DFT results

Task: estimate the PBEsol result for BaZn3Si [P4/nmm].
Answer: K$_0$ 57 GPa